compound & symmetry & system & theory & remark & result \\
\hline
BiGaF6 & R-3 & +1% biaxial strain in the (11-20) plane & DFT-LDA & - & V/N 13 A^3/atom \\
tetragonal CdMgSi2P4 & #82 & +2.4% (001) biaxial strain & r2SCAN meta-GGA & - & E_strain 6.817 meV per atom; avg. in-plane stress (+ = tension) 2.107 GPa \\
monoclinic Sc2SrO4 & #11 & - & AM05 & doubtful & electron band mass 1.29 mₑ \\
MoTi3CN & Amm2 & - & HSE06 hybrid DFT & - & V/N 12 A^3/atom \\
trigonal Ti3S2Te4 & #156 & at 4 gigapascals & r2SCAN+rVV10 & - & V/N 23 A^3/atom \\
monoclinic Fe2As2O7 & #12 & - & r2SCAN meta-GGA & doubtful: it relaxed to a cell whose proportions differ from the given one's by over 8%; without LO-TO splitting & highest Γ-point phonon frequency 965 1/cm \\
tetragonal TaTiSi & #129 & - & HSE06 hybrid DFT & - & near-Fermi-level density of states (DOS, window half-width ≈ 0.2 eV) 0.401 states/eV per atom \\
rhombohedral CrCoF6 & #148 & - & r2SCAN meta-GGA & not the ground state & near-Fermi-level density of states (DOS, window half-width ≈ 0.2 eV) 1.327 states/eV per atom; spin polarization ratio near the Fermi energy 3.66 %; maximum atom-resolved spin moment 3.024 μB \\